Computed values

gas-phase reaction RuCp2 + Si(OH)3(Si(OH)3) → Ru(Si(OH)3)Cp + Si(OH)3(cyclo[CHCHCHCHCH]), second reactant: a molecular model of an oxygen vacancy, which is an Si-Si bond; surface modeled: silica by ωB97X-D3(BJ) (remark: the new group bends back onto the metal, which a surface may not allow) => d(Ru–Si) of the new bond in the first product 2.29 Å, BO_Mayer(Ru–Si) of the new bond in product 1 0.98, first product's Hirshfeld charge on ruthenium 0.23 e